Computed values

rhombohedral NiO (R-3m, No. 166), +0.75% [1-100] uniaxial strain by PBEsol+U (remark: doubtful) => me* 1.13 mₑ
Ag2Cu4Au3Sn3 (P3m1) by DFT-PBEsol => formation energy per atom 0.03 eV atom⁻¹